Formula & Space group & Case & Functional & Remark & Result \\
\hline
O adsorbed on clean cubic TaN(100), coverage 7.8 nm⁻² & - & removal of one surface atom as TaO2(g), surface area of 0.77 nm² per cell & r2SCAN+rVV10 & not checked against measurements; a rebuilt layer, which a real surface needn't reach; an upper bound; r2SCAN+rVV10's magnetism here may be an artefact; the starting surface has a lower form & energy required for removal at the least strongly held site found, any ligands being taken from the surface 8.77 eV \\
hydrogen-terminated 4H-SiC(000-1) surface & - & reaction NH2(g) + H* → NH3(g) (abstraction by a radical) at a surface C atom, in-plane supercell area of 0.98 nm² & HSE06-D3(BJ)//r2SCAN+rVV10 & r2SCAN+rVV10 missed its lab check on barriers & reaction barrier with respect to the adsorbed initial state 0.15 eV; TS energy relative to isolated reactants -0.01 eV; transition-state energy relative to the adsorbed products 0.61 eV; effective activation barrier E_eff (maximum height of any state above any preceding state, desorption included) 0.24 eV \\
Zn2SnO4 (P4122) with Sb on 12.5% of the Sn sites (1.5×10²¹ cm⁻³) & - & periodic array of neutral dopants, at the undoped r2SCAN lattice, no spin-orbit coupling & DFT (r2SCAN) & not checked against measurements & EF − EC (rigid-band approximation, undoped host at the same electron concentration) 1.380 eV; g(EF) of the undoped host in the rigid-band model at equal electron concentration 2.2e+21 per eV per cm³ \\
clean Rh(111) & - & ordered monolayer of the thiol C10H5F17S (R-SH → RS* + ½ H2, R = 1H,1H,2H,2H-perfluorodecyl), coverage 3.22 molecules nm⁻², 2 per surface cell & optB88-vdW on rev-vdW-DF2 geometries & this kind of calculation missed its lab check; such changes were mostly too negative; noisy by about 0.05 eV & WF shift vs. uncoated substrate -0.08 eV \\
HfSiO4 & I41/amd & La on Hf's site next to a vacancy of O, charge +1 & DFT (r2SCAN) & such values missed their lab check & O 1s binding energy shift relative to defect-free bulk in the initial-state approximation (single atom 2.3 Å from the defect centre) 0.17 eV; initial-state O 1s core-level binding-energy shift relative to the perfect crystal, averaged over 2 atoms 2.5 Å from the defect center -0.07 eV; initial-state O 1s core-level binding-energy shift relative to the perfect crystal, averaged over 2 atoms 2.6 Å from the defect center -0.24 eV; initial-state O 1s core-level binding-energy shift relative to the perfect crystal, averaged over 2 atoms 3.2 Å from the defect center 0.49 eV; initial-state O 1s core-level binding energy shift relative to pristine bulk for an atom 3.3 Å from the defect center (3rd highest value among 3 inequivalent site types at that distance) -0.20 eV; initial-state O 1s core-level binding energy shift relative to the pristine crystal for an atom 3.3 Å from the defect center (2nd highest value among 3 inequivalent site types at that distance) -0.11 eV \\
lone Os ad-atom on Pd(100) & - & - & DFT-PBEsol & the adatom is metastable, as it's lower once it enters or rearranges the surface & nearest-neighbour distance to Pd at the preferred adsorption site 2.44 Å; perpendicular height over the clean surface's highest atom, in the most favorable site 1.38 Å; Bader charge in the ground-state adsorption site 0.25 e; abs(μ_spin) on the adatom (Hirshfeld, lowest site) 2.26 μ_B \\
gaseous GeCl3(acac) & - & name: (acetylacetonato)trichlorogermane & G0W0@ωB97X-D3(BJ)//ωB97X-D3(BJ) & - & negative of the energy of occupied level 1 relative to vacuum, counted from the highest, degenerate levels grouped 10.0 eV; negative of the energy of occupied level 2 relative to vacuum, counted from the highest, degenerate levels grouped 10.7 eV; negative of the energy of occupied level 3 relative to vacuum, counted from the highest, degenerate levels grouped 11.1 eV; negative of the energy of occupied level 4 relative to vacuum, counted from the highest, degenerate levels grouped 11.4 eV; negative of the energy of occupied level 5 relative to vacuum, counted from the highest, degenerate levels grouped 11.6 eV; negative of the energy of occupied level 6 relative to vacuum, counted from the highest, degenerate levels grouped 11.9 eV \\
gas-phase dissociative electron attachment e⁻ + AsMe2(SiMe3) → AsMe(SiMe3) + CH3⁻ & - & - & r2SCAN-D4//ωB97X-D3(BJ) & not checked against measurements & thermodynamic threshold (T = 0 K) 2.58 eV \\
one antimony atom adsorbed on a 1T-phase HfS2 monolayer & - & - & r2SCAN+rVV10 & this method missed its lab check on barriers; may depend on the cell and k-mesh & hopping diffusion barrier E_hop along the lowest-barrier direction 0.215 eV \\
second transition state in the aqueous cleavage of the Ge-Ge bond of Ge(GeH3)2(OH)-GeH3 (a cluster model of germanium) by water (helped by NH3) & - & 3 further explicit waters, etchant at 1 mol/L, associative path; at this point: Ge-Ge breaks & B3LYP-D4/C-PCM & - & Ge–Ge distance to the leaving group 3.092 Å; modulus of the imaginary frequency ωi 43 cm-1 \\
dissociation of adsorbed SiHCl2 into adsorbed SiCl2 and H on Ni/Si-terminated NiSi(010) (b < a < c setting) & - & - & RPBE//rev-vdW-DF2 & not checked against measurements & energy of reaction with all species adsorbed separately -0.80 eV \\
monoclinic ZrO2 & P21/c & Au on Zr's site, net spin 0 μB at charge -1 and 1 μB at charge -2 & DD-r2SCAN + one-dimensional multiphonon theory with HSE06 coupling & depends on where the coupling is taken; such values missed their lab check badly, and real capture can be far faster & σn (direct multiphonon, 300 K, q = -1) 4.3e-20 cm² \\